Simulation summary

SCAN+rVV10 predicts that B4AlSb3As2 in Imm2, orthorhombic (under uniaxial strain of +2.25% in the [001] direction) has a density of states within about 0.2 eV of the Fermi energy of 0.067 states/eV per atom. r²SCAN predicts that Pt2Ge3S2Se3 in R3m (at 0.5 GPa) has a density of states within about 0.2 eV of the Fermi energy of 0.309 states/eV per atom.